First-principles data

Compound; Space group; Case; Method; Remark; Result
BeO; P63mc, hexagonal; boron diffusing interstitially, wurtzite, singly negative; HSE06 hybrid DFT; -; migration barrier (within the (0 0 1) plane) 0.78 eV
Zn3O(SO4)2; P21/m, monoclinic; zinc-site indium, site 2a at 0 0 0; r²SCAN with HSE06 band edges; -; "transition level above valence band (+1/-1) 4.33 eV; transition level below conduction band (+1/-1) 1.29 eV"
LaTi1.5Cr0.5Al20; Fd-3m; random alloy; r2SCAN meta-GGA; -; formation energy -0.22 eV/atom
CdZnSe2; R3m, rhombohedral; zinc vacancy migration, ion charge: 2, path: the easiest; r²SCAN+rVV10 on a learned potential's paths; -; migration barrier 1.02 eV
Mn3Pd7(001) surface; C2/m, monoclinic; outermost layer Mn, subsurface Pd and Pd and, on the other side, outermost layer Pd, subsurface Pd and Pd; r2SCAN meta-GGA; -; "mean surface energy 1.79 J/m²; mean tensile surface stress averaged over directions 1.1 N/m"
monoclinic ZrO2; P21/c, monoclinic; lanthanum–hafnium complex (La(Zr)–Hf(Zr)); PBE0; -; "binding energy (positive if they attract) (Hf_Zr(0) + La_Zr(0) → Hf_Zr–La_Zr(0)) 0.04 eV; binding energy (positive if they attract) (Hf_Zr(0) + La_Zr(-1) → Hf_Zr–La_Zr(-1)) 0.01 eV"
SrHg2(001) surface; Imma, orthorhombic; outermost layer 2 Hg, subsurface Sr; r2SCAN meta-GGA; -; tensile surface stress averaged over directions 0.2 N/m
C3H12NNaO8P2(010) surface; P-1, triclinic; outermost layer O, subsurface H, from the bulk band edges; HSE06 hybrid DFT; -; ionization energy 7.85 eV
Mg3Te2Se; Cc; Se on Te's site, site 4a at 0.39 0.25 0.64, in the growth that favours it most; r²SCAN+rVV10 with HSE06 band edges; -; "formation energy with Fermi level at valence band top (charge +1) -0.04 eV; formation energy with Fermi level at valence band top (charge 0) 0.08 eV"
Mg4CuGa(110) surface; I422, tetragonal; outermost layer 2 Mg, subsurface Mg; r2SCAN meta-GGA; -; work function 3.89 eV
4H-SiC; P63mc, hexagonal; vacancy–magnesium complex (Va(Si)–Mg(Si)); r2SCAN meta-GGA; "Mg_Si–v_Si(-3) can rearrange into a lower defect; Mg_Si–v_Si can rearrange into a lower defect; v_Si can rearrange into a lower defect"; binding energy (positive if they attract) (Mg_Si(-2) + v_Si(-1) → Mg_Si–v_Si(-3)) -1.04 eV
ZnV2O6; Pbcn; interstitial H; r²SCAN with HSE06 band edges; -; emission width at 300 K (hole capture at charge 0) 0.60 eV
NiP4O11; P21/c, monoclinic; neutral vacant phosphorus site, site 4e at 0.33 0.63 0.04, P-rich; r²SCAN+U; -; formation energy 9.86 eV
V1.5In0.5O3; C2/c, monoclinic; random-alloy phase; r²SCAN+U; -; "mean nearest neighbour distances (V–O) 2.04 Å; mean nearest neighbour distances (In–O) 2.17 Å"
CaTe2O5; P21/c, monoclinic; oxygen self-interstitial, in the growth that favours it most; r²SCAN with HSE06 band edges; -; formation energy with Fermi level in mid gap 1.02 eV
ThRhGa; P-62m; (10-10) surface, ending in Th over Rh; r2SCAN meta-GGA; -; tensile surface stress averaged over directions 1.5 N/m
InZr4N3(10-10) surface; P63/mmc, hexagonal; outermost layer In (out of InZr2N2), subsurface 2 Zr (out of Zr4N2), 2 N (out of InZr2N2), InZr2 (out of InZr2N2), Zr2N2 (out of Zr4N2), Zr2N2 (out of InZr2N2) and InZr2N2; r2SCAN meta-GGA; -; surface energy 1.81 J/m2
hexagonal La2O3; -; oxygen–fluorine complex (O(i)–F(O)); HSE06 hybrid DFT; "the host may rearrange around F_O–O_i(+1); F_O–O_i(-1) has rearranged away from the named sites"; "transition level above valence band (+1/-1) 1.67 eV; transition level below conduction band (+1/-1) 3.64 eV"
MgBe2S3; Cc; interstitial H; r²SCAN with HSE06 band edges; -; "transition level above valence band (+1/-1) 2.28 eV; transition level below conduction band (+1/-1) 1.84 eV"
Ca8Ga2Al(201) surface; C2/m, monoclinic; outermost layer Ca, subsurface 2 Ca; r2SCAN meta-GGA; -; tensile surface stress averaged over directions 0.9 N/m
KNa2FeO3; Pnma; (100) surface, ending in half a plane of Na4O2 over KFeO; r²SCAN+U; -; outer atoms move out from slab middle (O) -0.12 Å
β-Si3N4; P63/m; Hf on Si's site next to Si on N's site; PBE0; some electrons of Hf_Si–Si_N(-3) may be the host's own; transition level above valence band (-2/-3) 5.46 eV
FeSi64(110) surface; P-43m, cubic; outermost layer 16 Si, subsurface 16 Si and FeSi16, from the bulk band edges; r2SCAN meta-GGA; -; ionization energy 5.03 eV
β-SiB3; -; silicon-site nitrogen, site 8i at 0.23 0.25 0.56; r²SCAN with HSE06 band edges; further charges may be stable; emission width at 300 K (hole capture at charge -1) 0.28 eV
YAgZrS4(011) surface; Imma, orthorhombic; outermost layer half a plane of Y, subsurface Ag, from the bulk band edges; r2SCAN meta-GGA; -; ionization energy 4.23 eV
α-quartz SiO2; P3221; Ga on Si's site next to Hf on Si's site; HSE06 hybrid DFT; "Ga_Si–Hf_Si(+1) has rearranged away from the named sites; Ga_Si–Hf_Si(0) has rearranged away from the named sites; the host may rearrange around Ga_Si–Hf_Si(+1)"; "transition level above valence band (+1/0) 0.19 eV; transition level below conduction band (+1/0) 7.59 eV"
SnB2O3F2; P31m; (10-10) surface, ending in half a plane of SnO over BF, from the bulk band edges; HSE06 hybrid DFT; -; ionization energy 7.12 eV
Sr3SnAs4; Pnma, orthorhombic; arsenic-site carbon, site 8d at 0.13 0.53 0.96; r²SCAN+rVV10 with HSE06 band edges; -; "unpaired electrons (charge +1) 0.00; unpaired electrons (charge 0) 1; unpaired electrons (charge -1) 0.00"
Y5Zr3N8(01-12) surface; R-3m, rhombohedral; outermost layer Y2Zr2N4, subsurface Y3ZrN4; r2SCAN meta-GGA; -; work function 1.83 eV
alpha-Bi2Ti4O11; -; bismuth-site lead; HSE06 hybrid DFT; -; "transition level above valence band (+1/-1) 0.86 eV; transition level below conduction band (+1/-1) 2.74 eV"
LuBiO3; Pnma, orthorhombic; antisite bismuth on the lutetium sublattice; r²SCAN with HSE06 band edges; further charges may be stable; "transition level above valence band (+2/0) 0.83 eV; transition level below conduction band (+2/0) 3.13 eV"
ZnBr2; I41/acd; Al on Zn's site; HSE06 hybrid DFT; -; "transition level above valence band (+1/-1) 3.69 eV; transition level below conduction band (+1/-1) 0.83 eV"